Task: estimate the GGA-PBEsol result for a thin film exposing the (001) face of NbTa2Ge4Si2 (about 13 Å thick (on the ordered crystal's own axes), with Ti for the outermost Ge).
Answer: avg. NN distance rNN 2.605 angstrom, thickness between the outermost atoms 11.54 angstrom and distance from a substituted site to the nearest host atom in the film 2.656 angstrom

Task: estimate the GGA-PBE result for the As_S defect in cadmium monosulfide in I-4m2, tetragonal (under -0.5% of biaxial strain in the (001) plane, 1 in 16).
Answer: unit cell dimension a 4.174 angstrom, cell parameter along the c axis 6.013 angstrom, average bond length at the dopant site (4 nearest neighbors) 2.607 angstrom and change in average atomic volume 0.644 %

Q: What does rev-vdW-DF2 give for a two-dimensional crystal of PtHfS2Te2 in Pm, monoclinic (2 layers)?
A: The density of states within about 0.2 eV of the Fermi energy is 0.257 states/eV per atom.

Task: estimate the GGA-PBEsol result for bcc elemental tantalum.
Answer: density of states within about 0.4 eV of the Fermi energy 1.304 states/eV per atom

Task: estimate the GGA-PBEsol result for the (11-20) surface plane of NiAs-type nickel monotelluride in P6_3/mmc, hexagonal (6.0 Å film).
Answer: surface energy per unit area 0.7 J/m²

Task: estimate the GGA-PBEsol result for the (001) surface of ThGeO4 in I41/a (14.3 Å film).
Answer: ionisation energy 6.8 eV

Q: What does GGA-PBEsol give for Ta2LuLaO8 in P2, monoclinic?
A: The E_mix (ref. LuTaO4 and LaTaO4, both P2/c) is 17.95 meV per atom.

Q: What does GGA-PBEsol give for the (1 1 0) surface plane of MoGeSi in I4mm, tetragonal (9.2 Å film)?
A: The surface energy per unit area is 2.2 J/m².